Computed values

1. TlPr(SeO3)2 (C2/c): DFT (r2SCAN) average electron effective mass 1.30 m_0